Calculations on bis(ethylcyclopentadienyl)ruthenium adsorbed on a full inhibitor layer of pentanenitrile (bound by BuCN → C5H8N* + ½ H2; 2.5 per nm²), less one molecule per cell, on clean Ru(0001) (1.57 nm² cell) with transition-state theory on optB88-vdW//r2SCAN+rVV10 (remark: not checked against measurements; with estimated vibrations) yield a Arrhenius activation energy of molecular desorption (250 °C) of 1.32 eV, a log10 of the rate constant of molecular desorption in s⁻¹ (150 °C) of 2.8, a log10 of the rate constant of molecular desorption in s⁻¹ (250 °C) of 5.8 and a log10 of the rate constant of molecular desorption in s⁻¹ (350 °C) of 7.8.

Calculations on the H<sub>i</sub>–O<sub>i</sub> pair in 4H-carborundum (in its lowest form at each charge) with r²SCAN (remark: not checked against measurements) yield a lowest principal value of the elastic dipole (positive if it expands the crystal) (charge +1, Fermi level at the valence band top) of 5.7 eV, a middle principal value of the elastic dipole (positive if it expands the crystal) (charge +1, Fermi level at the valence band top) of 11.9 eV and a highest principal value of the elastic dipole (positive if it expands the crystal) (charge +1, Fermi level at the valence band top) of 31.8 eV.

Calculations on an H atom (neighbours Zn at 1.78 Å (which has 4 O), Zn at 1.79 Å (3 O); nearest O at 2.38 and 2.42 Å) with the most spin in its sphere at interstitial H (charge 0; as H on metal; nearest metals Zn at 1.8 Å, Zn at 1.8 Å, Ga at 3.1 Å, In at 3.1 Å and Zn at 3.2 Å) in amorphous mixed oxide of indium, gallium and zinc in the atomic proportions 1:1:4 with LAK on r2SCAN geometries (remark: a learned potential made the glass; the structure isn't a minimum in HSE06; this form is never the stable one in HSE06) yield an isotropic ¹H hyperfine coupling of 676 MHz, a principal ¹H hyperfine value (smallest in size) of 673 MHz, a principal ¹H hyperfine value (middle in size) of 676 MHz and a principal ¹H hyperfine value (largest in size) of 677 MHz.

Calculations on the fcc Rh(001)/C/fcc Rh(001) junction with 6.9 C atoms per nm² (listed from the bottom up, close-packed rows parallel) with PBEsol + Landauer transport (remark: the same calculation in r2SCAN missed its lab check on sharp joins of pure metals; an idealized interface) yield a specific resistance of 0.189 fΩ m², a mean electron reflection probability of 30.8 % and a Landauer conductance per area of 1.629 ×10¹⁵ S/m².

Calculations on As replacing Si at the coincidence-lattice interface between Ru(0001) and Si-terminated CoSi<sub>2</sub>(111) (substituting on the most compressed Si site, one solute atom per 0.86 nm², matched at 7:13 surface cells, rotated by 5.2°, Ru strained by 2% and 2%) with r²SCAN (remark: not checked against measurements; an idealized interface, with no sites tried inside the Ru) yield a segregation energy from a substitutional site in bulk CoSi2 (negative if bound) of 0.16 eV.

Calculations on Mg_i in amorphous Al<sub>2</sub>O<sub>3</sub> (charge 0, mean over cells' lowest sites) with r²SCAN (remark: a learned potential made the glass; charge or spin leaves the guest in some cells) yield a Bader charge of Mg of 1.75 e and a net spin moment of 0 μB.

Calculations on the gas-phase reaction SnH3(NCO) → SnH2 + HNCO with r2SCAN-D4//PBE0-D3(BJ) (remark: not checked against measurements) yield an activation enthalpy at 298 K (one step) of 191.7 kJ/mol.

With GGA-PBEsol, we obtain for rutile-type TiO<sub>2</sub> with 1 substitutional Al on the Ti sublattice and 1 interstitial H per 8-formula-unit cell (lowest arrangement found, (110) film at +2% biaxial strain, space group P1, the ideal rutile cell's axes a ≤ b) (remark: not checked against measurements) a lattice constant a of 4.557 Å, a lattice constant b of 4.652 Å, a lattice constant c of 2.994 Å, a volume per formula unit of 31.73 Å³ and a largest deviation of a cell angle from 90° of 1.0 degrees.

Calculations on the reaction SiH3Cl(g) → SiH2Cl* + H* (dissociative adsorption) at the two atoms of the upper terrace's last dimer (bare Si and bare Si) on clean Si(001)-2x1, rebonded SB-stepped (4.73 nm² cell) with rev-vdW-DF2//r2SCAN+rVV10 (remark: r2SCAN+rVV10 missed its lab check on barriers; the steps were kept buckled, though a level form with spins is lower in some methods) yield an activation barrier (from the adsorbed state) of 0.19 eV, a transition-state energy (relative to the separated reactants) of -0.19 eV, a reverse barrier of 1.77 eV and an overall barrier (largest rise from any state to a later one) of 0.19 eV.

With GGA-PBEsol, we obtain for Ca2Cu in Pnma (r2SCAN structure, axes b < a < c) (remark: without dispersion, so weakly bound layers or chains may lie too far apart) a product ρλ of resistivity and mean free path (constant mean free path, along a) of 25.0 ×10⁻¹⁶ Ω m², a product ρλ of resistivity and mean free path (constant mean free path, along b) of 19.3 ×10⁻¹⁶ Ω m², a product ρλ of resistivity and mean free path (constant mean free path, along c) of 20.1 ×10⁻¹⁶ Ω m² and a product ρλ of resistivity and mean free path (constant mean free path, from the conductivity's mean over directions) of 21.2 ×10⁻¹⁶ Ω m².

Calculations on an ordered monolayer of the thiol C6H6S (R-SH → RS* + ½ H2, R = phenyl) on clean Ag(111) (4.63 molecules per nm², 2 per cell) with BEEF-vdW on rev-vdW-DF2 geometries (remark: not checked against measurements; without the metal adatoms that real thiolates bind) yield a reaction energy per molecule (from the uncoated surface and the gas, negative if favourable) of -0.52 eV.

Calculations on wurtzite-structure Al<sub>0.67</sub>Sc<sub>0.33</sub>N with 16.7% of its cation sites occupied by La ((0001) film at +1% biaxial strain, one quasi-random Al24Sc16La8N48 cell) with DFT-LDA (remark: not checked against measurements) yield a longitudinal sound speed along c at open circuit of 7.12 km/s.

With RPBE on r2SCAN+rVV10 geometries, we obtain for one Ag atom on a free-standing graphene monolayer with a divacancy and 4 substitutional O at its rim (remark: not checked against measurements) a barrier to pass through the sheet from where it lands of 2.27 eV.

Calculations on the surface reaction Ti(C<sub>2</sub>H<sub>5</sub>)(CH<sub>3</sub>)Cl<sub>2</sub>_ads → Ti(CH<sub>3</sub>)Cl<sub>2</sub>_ads + C<sub>2</sub>H<sub>5</sub>_ads on Al<sub>3</sub>Ti(110), Al termination with optB88-vdW//rev-vdW-DF2 (remark: the same calculation in rev-vdW-DF2 missed its lab check) yield an activation barrier from the adsorbed reactant of 0.61 eV.

With r2SCAN+rVV10, we obtain for polar orthorhombic (Pca21) Hf0.5Zr0.5O2 with B on 6.25% of the cation sites and compensating vacancies on 1.56% of the O sites (stress-free, one quasi-random Hf15Zr15B2O63 cell) an effective coordination number of O of 3.1 and a mean bond length of O of 2.057 Å.

With HSE, we obtain for the W<sub>i</sub> defect in cassiterite (tin(IV) oxide) (remark: the guest may have taken a host atom's site; this charge state isn't settled) a distance from the W atom to its nearest neighbour, O (charge +6) of 1.77 Å and a distance from the W atom to its nearest neighbour, O (charge +5) of 1.78 Å.